{"compound": "Zr3SiO8", "space_group": "I-42m", "method": "DFT (r2SCAN)", "phonon cutoff frequency [cm⁻¹]": 927, "highest LO phonon frequency at Γ [cm⁻¹]": 927, "mean vibrational frequency [cm⁻¹]": 423, "θD (from mean phonon frequency) [K]": 811, "largest phonon band gap [cm⁻¹]": 75, "zero-point energy [meV atom⁻¹]": 78.6}
{"compound": "TmZn2", "space_group": "Imma, orthorhombic", "method": "DFT (r2SCAN)", "phonon cutoff frequency [cm⁻¹]": 215, "mean vibrational frequency [cm⁻¹]": 125, "θD (from mean phonon frequency) [K]": 240, "largest phonon band gap [cm⁻¹]": 0, "zero-point energy [meV atom⁻¹]": 23.2, "specific heat cv at 298 K [J/g·K]": 0.241}
{"compound": "SbOF3", "space_group": "P-1", "method": "r2SCAN+rVV10", "phonon cutoff frequency [cm⁻¹]": 880, "highest LO phonon frequency at Γ [cm⁻¹]": 880, "mean vibrational frequency [cm⁻¹]": 341, "θD (from mean phonon frequency) [K]": 655, "largest phonon band gap [cm⁻¹]": 100, "zero-point energy [meV atom⁻¹]": 63.5}
{"compound": "CaAlB3O7", "space_group": "Cmme", "method": "DFT (r2SCAN)", "phonon cutoff frequency [cm⁻¹]": 1401, "highest LO phonon frequency at Γ [cm⁻¹]": 1400, "mean vibrational frequency [cm⁻¹]": 605, "θD (from mean phonon frequency) [K]": 1160, "largest phonon band gap [cm⁻¹]": 7, "zero-point energy [meV atom⁻¹]": 112.5}
{"compound": "Ce2(CN2)N2", "space_group": "P-3m1, trigonal", "method": "DFT (r2SCAN)", "phonon cutoff frequency [cm⁻¹]": 2165, "highest LO phonon frequency at Γ [cm⁻¹]": 2165, "mean vibrational frequency [cm⁻¹]": 434, "θD (from mean phonon frequency) [K]": 833, "largest phonon band gap [cm⁻¹]": 689, "zero-point energy [meV atom⁻¹]": 80.7}
{"compound": "Li4GeO4", "space_group": "Cmcm, orthorhombic", "method": "DFT (r2SCAN)", "phonon cutoff frequency [cm⁻¹]": 843, "highest LO phonon frequency at Γ [cm⁻¹]": 843, "mean vibrational frequency [cm⁻¹]": 431, "θD (from mean phonon frequency) [K]": 826, "largest phonon band gap [cm⁻¹]": 53, "zero-point energy [meV atom⁻¹]": 80.1}
{"compound": "Cs2Al2Sb2O7", "space_group": "P-3m1, trigonal", "method": "DFT (r2SCAN)", "phonon cutoff frequency [cm⁻¹]": 1036, "highest LO phonon frequency at Γ [cm⁻¹]": 1036, "mean vibrational frequency [cm⁻¹]": 346, "θD (from mean phonon frequency) [K]": 663, "largest phonon band gap [cm⁻¹]": 186, "zero-point energy [meV atom⁻¹]": 64.3}
{"compound": "Al2SbO6", "space_group": "P42/mnm, tetragonal", "method": "DFT (r2SCAN)", "remark": "may be too low, without LO-TO splitting", "phonon cutoff frequency [cm⁻¹]": 790}
{"compound": "LaY2TaO7", "space_group": "Cmcm, orthorhombic", "method": "DFT (r2SCAN)", "phonon cutoff frequency [cm⁻¹]": 854, "mean vibrational frequency [cm⁻¹]": 323, "θD (from mean phonon frequency) [K]": 620, "largest phonon band gap [cm⁻¹]": 51, "zero-point energy [meV atom⁻¹]": 60.1, "specific heat cv at 298 K [J/g·K]": 0.359}
{"compound": "AgPtRhO4", "space_group": "Imma, orthorhombic", "method": "DFT (r2SCAN)", "phonon cutoff frequency [cm⁻¹]": 631, "highest LO phonon frequency at Γ [cm⁻¹]": 631, "mean vibrational frequency [cm⁻¹]": 365, "θD (from mean phonon frequency) [K]": 700, "largest phonon band gap [cm⁻¹]": 84, "zero-point energy [meV atom⁻¹]": 67.8}
{"compound": "Ca3BCNCl2", "space_group": "Pnma, orthorhombic", "method": "DFT (r2SCAN)", "phonon cutoff frequency [cm⁻¹]": 1626, "highest LO phonon frequency at Γ [cm⁻¹]": 1626, "mean vibrational frequency [cm⁻¹]": 335, "θD (from mean phonon frequency) [K]": 642, "largest phonon band gap [cm⁻¹]": 526, "zero-point energy [meV atom⁻¹]": 62.2}
{"compound": "C15 NbCo2", "space_group": "Fd-3m, cubic", "method": "DFT (r2SCAN)", "phonon cutoff frequency [cm⁻¹]": 366, "mean vibrational frequency [cm⁻¹]": 195, "θD (from mean phonon frequency) [K]": 375, "largest phonon band gap [cm⁻¹]": 0, "zero-point energy [meV atom⁻¹]": 36.3, "specific heat cv at 298 K [J/g·K]": 0.327, "observed": "Debye temperature 495 K (MgCu2 type, calorimetric, extrapolated to 0 K)"}
{"compound": "AgMg2AlS4", "space_group": "I-42m, tetragonal", "method": "DFT (r2SCAN)", "phonon cutoff frequency [cm⁻¹]": 478, "highest LO phonon frequency at Γ [cm⁻¹]": 478, "mean vibrational frequency [cm⁻¹]": 240, "θD (from mean phonon frequency) [K]": 460, "largest phonon band gap [cm⁻¹]": 20, "zero-point energy [meV atom⁻¹]": 44.6}
{"compound": "LaYO2(O2)", "space_group": "Cm", "method": "DFT (r2SCAN)", "phonon cutoff frequency [cm⁻¹]": 856, "highest LO phonon frequency at Γ [cm⁻¹]": 856, "mean vibrational frequency [cm⁻¹]": 312, "θD (from mean phonon frequency) [K]": 599, "largest phonon band gap [cm⁻¹]": 292, "zero-point energy [meV atom⁻¹]": 58.0}
{"compound": "Sc(NH3)Cl3", "space_group": "P-1, triclinic", "method": "r2SCAN+rVV10", "phonon cutoff frequency [cm⁻¹]": 3506, "highest LO phonon frequency at Γ [cm⁻¹]": 3506, "mean vibrational frequency [cm⁻¹]": 793, "θD (from mean phonon frequency) [K]": 1520, "largest phonon band gap [cm⁻¹]": 1710, "zero-point energy [meV atom⁻¹]": 147.4}
{"compound": "SmCoGe2", "space_group": "Cmcm, orthorhombic", "method": "DFT (r2SCAN)", "phonon cutoff frequency [cm⁻¹]": 310, "mean vibrational frequency [cm⁻¹]": 160, "θD (from mean phonon frequency) [K]": 307, "largest phonon band gap [cm⁻¹]": 12, "zero-point energy [meV atom⁻¹]": 29.8, "specific heat cv at 298 K [J/g·K]": 0.266}
{"compound": "Cs2SiF6", "space_group": "Fm-3m", "method": "DFT (r2SCAN)", "phonon cutoff frequency [cm⁻¹]": 773, "highest LO phonon frequency at Γ [cm⁻¹]": 773, "mean vibrational frequency [cm⁻¹]": 298, "θD (from mean phonon frequency) [K]": 572, "largest phonon band gap [cm⁻¹]": 154, "zero-point energy [meV atom⁻¹]": 55.5}
{"compound": "TiGe2O6", "space_group": "C2/c, monoclinic", "method": "DFT (r2SCAN)", "phonon cutoff frequency [cm⁻¹]": 995, "highest LO phonon frequency at Γ [cm⁻¹]": 995, "mean vibrational frequency [cm⁻¹]": 422, "θD (from mean phonon frequency) [K]": 809, "largest phonon band gap [cm⁻¹]": 61, "zero-point energy [meV atom⁻¹]": 78.4}
{"compound": "Gd2WO6", "space_group": "P212121, orthorhombic", "method": "DFT (r2SCAN)", "phonon cutoff frequency [cm⁻¹]": 838, "highest LO phonon frequency at Γ [cm⁻¹]": 838, "mean vibrational frequency [cm⁻¹]": 342, "θD (from mean phonon frequency) [K]": 656, "largest phonon band gap [cm⁻¹]": 71, "zero-point energy [meV atom⁻¹]": 63.6}
{"compound": "farringtonite-type Co3(PO4)2", "space_group": "P21/c", "method": "r2SCAN+U", "phonon cutoff frequency [cm⁻¹]": 1159, "highest LO phonon frequency at Γ [cm⁻¹]": 1154, "mean vibrational frequency [cm⁻¹]": 463, "θD (from mean phonon frequency) [K]": 887, "largest phonon band gap [cm⁻¹]": 305, "zero-point energy [meV atom⁻¹]": 86.0}
{"compound": "LaRhSi2", "space_group": "Cmcm, orthorhombic", "method": "DFT (r2SCAN)", "phonon cutoff frequency [cm⁻¹]": 361, "mean vibrational frequency [cm⁻¹]": 191, "θD (from mean phonon frequency) [K]": 366, "largest phonon band gap [cm⁻¹]": 0, "zero-point energy [meV atom⁻¹]": 35.5, "specific heat cv at 298 K [J/g·K]": 0.308}
{"compound": "ZnSn2F6", "space_group": "P21/c, monoclinic", "method": "DFT (r2SCAN)", "phonon cutoff frequency [cm⁻¹]": 487, "highest LO phonon frequency at Γ [cm⁻¹]": 487, "mean vibrational frequency [cm⁻¹]": 220, "θD (from mean phonon frequency) [K]": 422, "largest phonon band gap [cm⁻¹]": 23, "zero-point energy [meV atom⁻¹]": 40.9}
{"compound": "monoclinic TcO2", "method": "DFT (r2SCAN)", "phonon cutoff frequency [cm⁻¹]": 838, "highest LO phonon frequency at Γ [cm⁻¹]": 838, "mean vibrational frequency [cm⁻¹]": 406, "θD (from mean phonon frequency) [K]": 780, "largest phonon band gap [cm⁻¹]": 48, "zero-point energy [meV atom⁻¹]": 75.6}
{"compound": "Hg2Mo2O7", "space_group": "P-1, triclinic", "method": "DFT (r2SCAN)", "phonon cutoff frequency [cm⁻¹]": 977, "mean vibrational frequency [cm⁻¹]": 343, "θD (from mean phonon frequency) [K]": 658, "largest phonon band gap [cm⁻¹]": 37, "zero-point energy [meV atom⁻¹]": 63.7, "specific heat cv at 298 K [J/g·K]": 0.300}
{"compound": "CsGdSiS4", "space_group": "P212121", "method": "r2SCAN+rVV10", "phonon cutoff frequency [cm⁻¹]": 584, "highest LO phonon frequency at Γ [cm⁻¹]": 583, "mean vibrational frequency [cm⁻¹]": 218, "θD (from mean phonon frequency) [K]": 419, "largest phonon band gap [cm⁻¹]": 97, "zero-point energy [meV atom⁻¹]": 40.6}
{"compound": "Ac2O3", "space_group": "P-3m1, trigonal", "method": "DFT (r2SCAN)", "phonon cutoff frequency [cm⁻¹]": 520, "highest LO phonon frequency at Γ [cm⁻¹]": 520, "mean vibrational frequency [cm⁻¹]": 232, "θD (from mean phonon frequency) [K]": 444, "largest phonon band gap [cm⁻¹]": 0, "zero-point energy [meV atom⁻¹]": 43.1}
{"compound": "NbMnGe", "space_group": "P-62m, hexagonal", "method": "DFT (r2SCAN)", "phonon cutoff frequency [cm⁻¹]": 331, "mean vibrational frequency [cm⁻¹]": 194, "θD (from mean phonon frequency) [K]": 372, "largest phonon band gap [cm⁻¹]": 0, "zero-point energy [meV atom⁻¹]": 36.1, "specific heat cv at 298 K [J/g·K]": 0.314}
{"compound": "A-site-ordered perovskite CaCu3Ru4O12", "method": "DFT (r2SCAN)", "remark": "may be too low, without LO-TO splitting", "phonon cutoff frequency [cm⁻¹]": 634}
{"compound": "C8H18ClLiN2O4", "space_group": "Fdd2, orthorhombic", "method": "r2SCAN+rVV10", "phonon cutoff frequency [cm⁻¹]": 3163, "mean vibrational frequency [cm⁻¹]": 1212, "θD (from mean phonon frequency) [K]": 2325, "largest phonon band gap [cm⁻¹]": 1141, "zero-point energy [meV atom⁻¹]": 225.4, "specific heat cv at 298 K [J/g·K]": 1.25}
{"compound": "RuTe2", "space_group": "Pa-3", "method": "DFT (r2SCAN)", "phonon cutoff frequency [cm⁻¹]": 260, "highest LO phonon frequency at Γ [cm⁻¹]": 260, "mean vibrational frequency [cm⁻¹]": 165, "θD (from mean phonon frequency) [K]": 316, "largest phonon band gap [cm⁻¹]": 0, "zero-point energy [meV atom⁻¹]": 30.6}
{"compound": "AgSb2F12", "space_group": "P-1, triclinic", "method": "r2SCAN+rVV10", "phonon cutoff frequency [cm⁻¹]": 717, "highest LO phonon frequency at Γ [cm⁻¹]": 717, "mean vibrational frequency [cm⁻¹]": 298, "θD (from mean phonon frequency) [K]": 571, "largest phonon band gap [cm⁻¹]": 51, "zero-point energy [meV atom⁻¹]": 55.4}
{"compound": "Tl2SbF5", "space_group": "Cmcm, orthorhombic", "method": "r2SCAN+rVV10", "phonon cutoff frequency [cm⁻¹]": 540, "highest LO phonon frequency at Γ [cm⁻¹]": 540, "mean vibrational frequency [cm⁻¹]": 174, "θD (from mean phonon frequency) [K]": 333, "largest phonon band gap [cm⁻¹]": 66, "zero-point energy [meV atom⁻¹]": 32.3}